DFT results

Q: What does sX-LDA give for Te at the Br position in a sheet of NbS₂Br₂ (1-in-12 replacement)?
A: The calculated energy gap between occupied and unoccupied states is 1.083 eV, the total spin magnetic moment of the cell is 1 Bohr magnetons and the highest spin moment of any atom is 0.641 Bohr magnetons.

Task: estimate the mBEEF result for Ag₃Te in P6₃/mmc, #194 (remark: doubtful: it includes the strain energy of another functional's geometry).
Answer: E_f 0.01 eV/atom

Q: What does GGA-PBEsol give for Sr₃PbO₄ in Pm3̄m, #221 (remark: doubtful: the cell and its end members may not have kept one structure)?
A: The E_mix (ref. SrO and PbO, both Fm3̄m) is -36.58 meV per atom.

Task: estimate the GGA-PBEsol result for HfPd₂Cu in P4/mmm, #123.
Answer: E_f -0.57 eV/atom

Task: estimate the GGA-PBEsol result for Cu at the Ti position in Ti₂Ag in I4/mmm, #139 (1-in-18 replacement).
Answer: electronic density of states near the Fermi level (within about 0.4 eV) 0.822 states/eV per atom

Task: estimate the GLLB-SC result for SrMg₅Se₂S₄ in C2, #5.
Answer: calculated electronic band gap 5.02 eV

Task: estimate the HSEsol+SOC result for the (100) surface of PbSn2Te3 in Immm (4.5 Å film).
Answer: E_vac − E_VBM 4.83 eV

Task: estimate the r²SCAN result for a neutral Sr interstitial in SrAg9Zn3 in P-1 (26-atom cell, from the pure elements) (remark: doubtful: the cell, or its vacuum, may be too small for this result).
Answer: formation energy 1.73 eV